SnCuInAg (Pm, #6); PET-OMAD-S (machine-learned potential) (remark: without LO-TO splitting); highest Γ-point phonon frequency 197 cm-1
Ta4GeC3 (P-43m); WC; lowest zone-centre optic mode frequency (negative when imaginary) 94.49 cm-1
GaSBr, sheet; r2SCAN; calculated bandgap energy 1.8 eV
TlCr2 (I4/mmm, #139), biaxially strained by -3% in the (001) plane; LDA; electronic density of states near the Fermi level (within about 0.2 eV) 0.966 states/eV per atom; average Fermi velocity 2.853 10⁵ m/s
V3ZrC4 (R-3m, #166), same cell size and shape as ZrNb3C4; PBEsol; calculated bandgap energy 0.0 eV
InGaPAs (R3m), -1% biaxial strain in the (0001) plane; PBEsol; volume per atom 24 Å³ per atom
ZnPbSe2 (P63mc, #186); rVV10; volume per atom 28 Å³ per atom
WGeSi (I4mm, #107); MACE-MPA-0 (machine-learned potential); volume per atom 14 Å³ per atom
Fe7VB4 (Cmm2, #35); vdW-DF-cx; electronic density of states near the Fermi level (within about 0.4 eV) 0.952 states/eV per atom; spin polarisation near the Fermi level 1.95 %; maximum spin magnetic moment on a single atom 1.650 Bohr magnetons
calcite-type BaCO3; PBEsol; calculated Eg (direct) 4.340 eV
AsCl3 (P212121, #19); r²SCAN+D3(BJ); electron band mass 1.06 m₀
Ga4PAs2Sb (P3m1, #156); PBEsol (remark: without LO-TO splitting); highest Γ-point phonon frequency 352 cm-1
ZnCdSeTe (Pmm2, #25), biaxially strained by -0.8% in the (100) plane; BLYP+D3; strain energy per atom 0.951 meV atom⁻¹; average in-plane normal stress (+ tensile, − compressive) -0.660 GPa
Ga4TeSeS2 (P3m1, #156); PET-OMat-S+D3(BJ) (machine-learned potential); G_Hill 17.93 GPa; isotropic Young's modulus in the Voigt–Reuss–Hill (VRH) scheme 45.01 GPa; c11 87.37 GPa; c12 22.66 GPa; c13 10.89 GPa; c33 38.12 GPa
BiWBr (P-6m2, #187); PBE+D3(BJ); volume per atom 23 Å³ per atom
TaVO4 (Cmc21, #36); r²SCANh (remark: not the ground state); maximum spin magnetic moment on a single atom 1.581 Bohr magnetons
Ge2Sb2S5 (P-3m1, #164); rev-vdW-DF2; reciprocal of the direction-averaged inverse hole effective mass 0.360 m₀
Sn2GeSi5 (Pm, #6); r2SCAN; lattice parameter along the a axis 7.032 Å; cell parameter along the b axis 4.062 Å; c 7.066 Å; mass density 3.933 g cm⁻³; mean NN distance 2.433 Å; conventional unit-cell parameter β 109.6 °
YSc (P-6m2, #187), same cell size and shape as DyY; PBE; electronic density of states near the Fermi level (within about 0.2 eV) 2.081 states/eV per atom; average Fermi velocity 2.305 10⁵ m/s
In3SrNaP4 (P-43m, #215), biaxially strained by +1% in the (001) plane; LDA (remark: doubtful: the gap is so narrow that the bands may be crossed or inverted); calculated bandgap energy 0.1 eV
Mn2ScInO6 (P-3m1, #164), non-spin-polarized; r2SCAN; electronic density of states near the Fermi level (within about 0.2 eV) 0.642 states/eV per atom
CoC2N2S2, 2D sheet, +1.5% in-plane uniaxial strain perpendicular to the shortest lattice vector; PBE (remark: without LO-TO splitting); highest Γ-point phonon frequency 2111 cm-1
cubic VCaO3 (Pm-3m, #221); vdW-DF (remark: doubtful); maximum spin magnetic moment on a single atom 0.377 Bohr magnetons
BiCuBr4 (Cmmm, #65); PBE; mass density 5.094 g cm⁻³; mean NN distance 2.746 Å; lattice parameter along the a axis 9.150 Å; mean radius of the first coordination shell around the bromine site 2.753 Å
Sc2Ge2Te5 (P-3m1, #164), pressurized to 6 GPa; GLLB-SC; reciprocal of the direction-averaged inverse hole effective mass 0.160 m₀
ZrPbBr6, 2D sheet, biaxially strained in plane by +3%; rSCAN; ionization potential 7.5 eV
W2ZrN3 (P-3m1, #164); PET-OMAD-S (machine-learned potential); E_form -0.6 eV atom⁻¹
AlGaAs2 (P3m1, #156), biaxially strained by +2.4% in the (0001) plane; GW (G₀W₀@PBEsol); calculated bandgap energy 1.3 eV
Cu2SrO2 (I41/amd, #141), biaxially strained by +3% in the (001) plane; rigid-ion Morse (force field) (remark: doubtful: it relaxed to a cell whose proportions differ from the given one's by over 8%); strain energy per atom 6.476 meV atom⁻¹; average in-plane normal stress (+ tensile, − compressive) 2.330 GPa
α-Ga; SevenNet-0 (machine-learned potential) (remark: doubtful: it relaxed to a cell whose proportions differ from the given one's by over 8%); lowest zone-centre optic mode frequency (negative when imaginary) 56.06 cm-1
Y2LiNaSe4 (Cm, #8); HSE06@PBE; calculated bandgap energy 2.3 eV
GeBi2S2Te2 (R3m, #160); rVV10; E_form -0.3 eV atom⁻¹